Simulation summary

KCl(100)/CdTe(110) | r2SCAN+rVV10 | work of interfacial separation 0.204 J/m² | minimum interfacial distance 2.80 Å | interface dipole potential -1.12 eV
In(110)/BP(110) | r2SCAN+rVV10 (remark: this method failed a lab check: work of separation) | work of interfacial separation 1.25 J/m²
B₄C(010)/Rb₂CaH₄(001) | r2SCAN+rVV10 | work of interfacial separation 0.850 J/m² | minimum interfacial distance 1.25 Å | interface dipole potential 3.24 eV
P63/mmc WSe2(0001) on P63mc CdSe(0001)A | r2SCAN+rVV10 | work of interfacial separation 0.193 J/m² | minimum interfacial distance 3.22 Å | interface dipole potential -0.0149 eV